First-principles data

* MgYAu2Ga2 (space group P-3m1): DFT-PBEsol lowest Γ-point phonon frequency excluding acoustic modes (imaginary reported as negative) 48.64 cm^-1
* ScMnCuPt (space group F-43m): DFT (LDA) heat of formation -0.30 eV atom⁻¹